Crystal	Symmetry	System	Theory	Result
Ti₂SiMoC₄	No. 156	-	HSE06 hybrid DFT	density of states within about 0.2 eV of the Fermi level 0.206 states/eV per atom
TiAg₂Al	No. 225	-	DFT (PBEsol)	density of states within about 0.2 eV of the Fermi level 0.561 states/eV per atom; mean Fermi velocity 4.029 10⁵ m/s
LaInSi2	P-3m1	-	r2SCAN meta-GGA	density of states within about 0.2 eV of the Fermi level 0.266 states/eV per atom
YRuIr	No. 74	-3% (001) biaxial strain	DFT (PBEsol)	density of states within about 0.2 eV of the Fermi level 0.928 states/eV per atom; energy relative to the unstrained cell 23.59 meV/atom; mean in-plane stress, positive in tension -7.451 GPa
CuZn₃	No. 139	-	r²SCAN+SOC	density of states within about 0.2 eV of the Fermi level 0.219 states/eV per atom; mean Fermi velocity 11.70 10⁵ m/s
RhPdAs	No. 216	-	HSE06 hybrid DFT	density of states within about 0.2 eV of the Fermi level 0.402 states/eV per atom; mean Fermi velocity 5.723 10⁵ m/s
SrHfPd₂Al	No. 119	-	HSE06 hybrid DFT	density of states within about 0.2 eV of the Fermi level 0.726 states/eV per atom
BaPdGa	No. 187	-	r2SCAN meta-GGA	density of states within about 0.2 eV of the Fermi level 0.818 states/eV per atom; mean Fermi velocity 4.167 10⁵ m/s; Drude plasma energy (mean over directions) 4.455 eV; Drude plasma energy (in the basal plane) 4.898 eV; Drude plasma energy (along c) 3.401 eV; resistivity times mean free path, ρλ (mean over directions) 15.25 10⁻¹⁶ Ω m²